Calculated properties

| crystal | symmetry | case | method | remark | result |
|---|---|---|---|---|---|
| TiBi | No. 198 | - | DFT (LDA) | - | density of states N(E) averaged over approximately E_F ± 0.4 eV 0.762 states/eV per atom |
| Au4In4Sn3Sb | P1 | - | mBEEF | - | density of states N(E) averaged over approximately E_F ± 0.4 eV 0.365 states/eV per atom |
| Zr2Mo3Si4 | No. 14 | - | TASK | - | density of states N(E) averaged over approximately E_F ± 0.4 eV 0.511 states/eV per atom |
| PtAl3 | Cmcm | neutral Al vacancy (12-fold site), 32-atom cell | DFT (r2SCAN) | - | density of states N(E) averaged over approximately E_F ± 0.4 eV 0.285 states/eV per atom |
| Ti3Ru2Fe | No. 123 | Mn_Ru, 25% Mn | DFT (PBEsol) | doubtful: the average over energy may be far from the value at the Fermi level itself, and can even change the other way | density of states N(E) averaged over approximately E_F ± 0.4 eV 0.481 states/eV per atom |
| HfZrCS | No. 164 | S_C^{×} (next to 6 Zr), 32-atom cell | r²SCAN-L | - | density of states N(E) averaged over approximately E_F ± 0.4 eV 0.279 states/eV per atom |
| Pd2Ag7 | No. 162 | In_Ag (next to 10 Ag and 2 Pd), 1 in 21 | DFT (PBEsol) | doubtful | density of states N(E) averaged over approximately E_F ± 0.4 eV 0.390 states/eV per atom |
| Sr2AgPdNi8 | No. 187 | - | BEEF-vdW | - | density of states N(E) averaged over approximately E_F ± 0.4 eV 1.119 states/eV per atom; degree of spin polarisation around E_F -46.50 %; highest spin moment of any atom 0.528 μB |
| AuAg2Sn | No. 119 | - | r²SCAN+SOC | - | density of states N(E) averaged over approximately E_F ± 0.4 eV 0.240 states/eV per atom |
| AuCuSn3 | No. 2 | V_Sn^{×} (5-fold site), 30-atom cell | DFT (r2SCAN) | - | density of states N(E) averaged over approximately E_F ± 0.4 eV 0.403 states/eV per atom |
| Ti4TaN4 | No. 87 | Hf_Ti, 1 in 16 | hybrid DFT (HSE06) | - | density of states N(E) averaged over approximately E_F ± 0.4 eV 0.286 states/eV per atom |
| TaCo2Al5 | I4/mmm | - | r²SCAN+rVV10 | - | density of states N(E) averaged over approximately E_F ± 0.4 eV 0.244 states/eV per atom |
| Ti5MoSi4 | P4/m | - | vdW-DF-C09 | - | density of states N(E) averaged over approximately E_F ± 0.4 eV 0.565 states/eV per atom |
| AgIn3Sn2S8 | R3m | Br substituting for S (next to 1 Ag, 2 In and 1 Sn), 1 in 16 | DFT (r2SCAN) | doubtful: the average over energy may be far from the value at the Fermi level itself, and can even change the other way | density of states N(E) averaged over approximately E_F ± 0.4 eV 0.066 states/eV per atom |
| Fe3Pt4Cu | No. 123 | - | HISS | - | density of states N(E) averaged over approximately E_F ± 0.4 eV 0.279 states/eV per atom; degree of spin polarisation around E_F -23.63 %; highest spin moment of any atom 3.557 μB |
| Cr2AgS4 | No. 141 | Hg_Ag, 1 in 4 | DFT (LDA) | - | density of states N(E) averaged over approximately E_F ± 0.4 eV 0.392 states/eV per atom; degree of spin polarisation around E_F 83.21 %; total magnetic moment per cell 21.09 μB; highest spin moment of any atom 3.011 μB |
| copper aluminate | No. 141 | C_Al, 1 in 8 | DFT (r2SCAN) | - | density of states N(E) averaged over approximately E_F ± 0.4 eV 0.171 states/eV per atom; degree of spin polarisation around E_F -99.09 %; total magnetic moment per cell 3 μB; highest spin moment of any atom 0.627 μB |
| ZrFe3Ge2 | P63/mmc | neutral Fe interstitial, 36-atom cell | DFT (r2SCAN) | - | density of states N(E) averaged over approximately E_F ± 0.4 eV 0.629 states/eV per atom; degree of spin polarisation around E_F -13.36 %; total magnetic moment per cell 39.34 μB; highest spin moment of any atom 2.834 μB |
| Ta2CN | P-6m2 | - | MS-B86bl | - | density of states N(E) averaged over approximately E_F ± 0.4 eV 0.495 states/eV per atom |
| SnZnSeTe | Cm | neutral Se vacancy, 36-atom cell | rVV10 | - | density of states N(E) averaged over approximately E_F ± 0.4 eV 0.103 states/eV per atom |
| Ag4Cu3 | R-3m | neutral N interstitial, 28-atom cell | r²SCAN+SOC | - | density of states N(E) averaged over approximately E_F ± 0.4 eV 0.291 states/eV per atom |
| FeCoNi2 | No. 164 | - | DFT (r2SCAN) | - | density of states N(E) averaged over approximately E_F ± 0.4 eV 0.918 states/eV per atom; degree of spin polarisation around E_F -68.16 %; highest spin moment of any atom 2.878 μB |
| RaMnN3 | No. 63 | V_Ra^{×}, 30-atom cell | DFT (r2SCAN) | - | density of states N(E) averaged over approximately E_F ± 0.4 eV 0.382 states/eV per atom |
| W3GeSi5 | No. 42 | Nb_W (next to 3 Ge and 7 Si), 16.7% Nb | DFT (LDA) | - | density of states N(E) averaged over approximately E_F ± 0.4 eV 0.217 states/eV per atom |
| NbVMn2 | No. 123 | Mg_Mn, 6.25% Mg | v2-sregTM | - | density of states N(E) averaged over approximately E_F ± 0.4 eV 0.505 states/eV per atom |
| La2Cu2O5 | No. 55 | Hf_Cu, 1 in 8 | DFT (r2SCAN) | - | density of states N(E) averaged over approximately E_F ± 0.4 eV 0.204 states/eV per atom |
| CaAg5 | No. 216 | V_Ca^{×}, 24-atom cell | DFT (r2SCAN) | doubtful | density of states N(E) averaged over approximately E_F ± 0.4 eV 0.294 states/eV per atom |
| Nb2MoN3 | P-6m2 | neutral Mo-on-Nb antisite (site 2 of 3), 48-atom cell | DFT (PBEsol) | - | density of states N(E) averaged over approximately E_F ± 0.4 eV 0.433 states/eV per atom |
| Ca3Cu2Ni2As4 | No. 164 | V_Ni^{×}, 33-atom cell | DFT (LDA) | - | density of states N(E) averaged over approximately E_F ± 0.4 eV 0.409 states/eV per atom |
| Y5Ge3 | Fmmm | neutral C interstitial, 32-atom cell | N12 | - | density of states N(E) averaged over approximately E_F ± 0.4 eV 0.824 states/eV per atom |
| Ti2TaMo3 | P3m1 | neutral Ti-on-Ta antisite, 36-atom cell | DFT (r2SCAN) | - | density of states N(E) averaged over approximately E_F ± 0.4 eV 0.996 states/eV per atom |
| MgTiPt6 | No. 123 | - | hybrid DFT (HSE06) | - | density of states N(E) averaged over approximately E_F ± 0.4 eV 0.470 states/eV per atom |